[DFT-PBEsol] Mn-Cu-Al compound MnCu₃Al₂ (P4/mmm, no. 123), lattice fixed to that of MnRu₃Al₂: magnetic moment per atom = 0.6 μB per atom